formula & system & method & remark & ¹⁴N isotropic hyperfine coupling constant [MHz] & axial part b of the ¹⁴N hyperfine interaction (A∥ = a$_{iso}$ + 2b) [MHz] \\
\hline
w-aluminum nitride & substitutional zinc on the aluminum site, charge 0, spin 1/2, about C3v symmetry, nucleus: N with 3 Al at 1.90 Å and 1 Zn at 2.23 Å, with the most spin & r2SCAN on HSE06 geometries & in a test radical the isotropic part was over 25% off the all-electron value & 33.5 & 26.5 \\